## low-cristobalite SiO$_2$(101) carrying 4.9 single silanol (≡Si–OH) sites per nm², etch step (*O)3SiBr + HCl(g) → (*O)2SiBrCl + *OH (HCl breaking the Si-O back bond), cell area 1.63 nm²
r²SCAN+rVV10 results
remark: not checked against measurements
E$_{ads}$ = E(surface + reactant) − E(surface) − E(reactant): -0.46 eV